Ag3AlGe2 [P21/m]
functional: r²SCAN
net magnetic moment μ: 0.00 μ_B/atom

Ta3N3SeS2 [Pmmn]
functional: B3LYP
mean atomic volume: 30.2 Å3/atom

GaGeBi2 [P-3m1]
functional: r2SCAN+rVV10
mass density: 7.73 g/cc
formation energy ΔEcp relative to the most competing phases: 60 meV atom⁻¹
E_coh per atom: 2.99 eV per atom
DOS(EF): 0.17 per eV per atom

MnHf2S4 [Fd-3m]
functional: r²SCAN
bulk modulus B0: 91 GPa

NdCoAsO [P4/nmm]
functional: r²SCAN
mean atomic volume: 16.6 Å3/atom

Co2Ni3In [Cm]
functional: r²SCAN
remark: the magnetic order is undecided
net magnetic moment μ: 0.89 μ_B/atom

praseodymium trihydride [C2/m]
functional: PBEsol
bulk modulus B0: 86 GPa

Zr5Al3C2 [Pmmn]
functional: r²SCAN
mean atomic volume: 17.3 Å3/atom